DFT results

formula, space group, case, method, remark, result
a-HfO₂/a-InGaZnO₄ stack, -, Hf atom (bonded to 4 O at 1.95 to 2.01 Å and 1 F at 2.30 Å; bonded to the added F; 1.4 Å into the amorphous HfO2 from the interface) at an O vacancy with added F (charge +1; 0.8 Å into the amorphous InGaZnO4 from the interface) in a stack, HSE06 ΔSCF, atoms' shifts narrowly missed their lab check; one small model of the interface; includes a wider rearrangement of the stack; atoms move off their sites; the frozen core made Hf's shifts 21% too large in test molecules, defect-induced shift in the Hf 4f binding energy of the same atom 0.37 eV
"ZnO(101̄0) (wurtzite, P6_3mc, clean surface)", -, "etch step CH2F2(g) → CH2F (on 1 O and 1 Zn) + F (on 1 Zn) (CH2F2 breaking its C-F bond), computational cell spanning 1.34 nm² in the surface plane", rev-vdW-DF2//r²SCAN+rVV10, not checked against measurements, E_ads of the reactant (negative if bound) -0.52 eV; E(product) − E(separated reactants) -1.38 eV
low-density amorphous InGaZnO₄ (4.75 g/cm³), -, "24 In atoms, non-defective cell, melt-quench realization 5", LAK on r²SCAN geometries, "such values missed their lab check, which had only other elements; a learned potential made the glass", mean absolute C_Q(¹¹⁵In) (all sites) 229 MHz; mean absolute ¹¹⁵In C_Q of the 21 InO5 sites 228 MHz; mean absolute ¹¹⁵In C_Q of the 3 InO6 sites 235 MHz
β-Si3N4(0001) with 6.0 NH2 and 6.0 NH per nm², -, "etch step (*N)SiF3 + H2O(g) → *NH + SiF3(OH)(g) (H2O breaking the last Si-N back bond; once the site has reacted with 2 HF; the site also has a dative bond), 1.50 nm² cell", ωB97M-V//r²SCAN+rVV10, not checked against measurements; the reference surface relaxed to a lower form, "reactant adsorption energy before reaction (negative means binding) -0.53 eV; net reaction energy including product desorption, relative to the separated reactants -0.17 eV; reaction energy before product desorption, relative to the separated reactants -0.99 eV; E_des of the gaseous product 0.82 eV"
"m-HfO₂ (011) slab in vacuum (P21/c, 8 cation layers)", -, "pristine surface, (2×1) cell", r²SCAN+rVV10, not checked against measurements, "cation layer 1 effective coordination number (layers numbered from the surface, mean of top and bottom) 5.3; cation layer 2 effective coordination number (layers numbered from the surface, mean of top and bottom) 6.4; cation layer 3 effective coordination number (layers numbered from the surface, mean of top and bottom) 6.8; cation layer 4 effective coordination number (layers numbered from the surface, mean of top and bottom) 6.8"
Al at the Ir(111)/bcc Ta(110) coincidence interface, -, "one solute per 0.77 nm² of interface, lattice-matched at 6:5 surface cells with a 19.5° twist, mismatch strain of 0.8% and -1.3% taken up by Ta", RPBE, "not checked against measurements; an idealized interface, with no sites tried inside the Ta", "minimum segregation energy over all sites, relative to a substitutional site in bulk Ir (negative if bound) -0.05 eV"
diamond cubic Si, Fd-3m, "Al on Si's site next to In on Si's site, charge -1, spin 1/2, about C3v symmetry, nucleus: Si with 4 Si at 2.35 to 2.36 Å, 3.68 Å from the atom with the most spin, mean of 3 alike", PBEsol on HSE06 geometries, the isotropic part lacks core polarization, A_iso(²⁹Si) -18.4 MHz; anisotropic ²⁹Si hyperfine constant b (A∥ = a + 2b) -3.53 MHz
clean W(110), -, "one impact of a neutral 50 eV Ar atom, normally incident, aimed 0.87 Å from a top-layer W atom and 0.84 Å from one 2.1 Å deep, substrate temperature 0 K, depths relative to the highest substrate atom, negative above it", r²SCAN molecular dynamics, "one trajectory, not a mean", ΔE_pot at 115.3 fs 15.34 eV; ΔE_pot at 367.3 fs 7.34 eV